Simulation summary

| crystal | system | theory | remark | result |
|---|---|---|---|---|
| silicon at the coincidence-lattice interface between the (111) face of Cu and the (0001) face of Ti | one solute atom per 0.66 nm², matched at 4:3 surface cells, rotated by 30°, Ti strained by -0.6% and -0.6% | r²SCAN | not checked against measurements; an idealized interface, with no sites tried inside the Ti; the conductor would break within itself first | E_seg^FS, solute from a bulk substitutional site in Cu to the Cu fracture surface (negative = binding) -0.45 eV |
| antiferrodistortive strontium titanium oxide | Mo replacing Ti, charge -1, spin 3/2, about C4h symmetry, nucleus: Ti with 6 O at 1.88 to 1.99 Å, 3.9 Å from the atom with the most spin, mean of 6 alike | r2SCAN on HSE06 geometries | some of the distortion may be the host's own | atomic spin population (Voronoi partitioning) 0.101 electrons |